Computed values

HCOOH* → HCO* + OH* step on acac-precovered Ir(111) (1.9 acac nm⁻²), 1.61 nm² cell, acac: acetylacetonate; rev-vdW-DF2; C-O bond length in the transition state (breaking bond) 1.95 angstrom; TS imaginary mode frequency with a frozen slab (absolute value) 247 cm⁻¹; net adsorbate charge at the transition state from Bader analysis -0.60 e; ZPE(TS) − ZPE(reactant state) -0.03 eV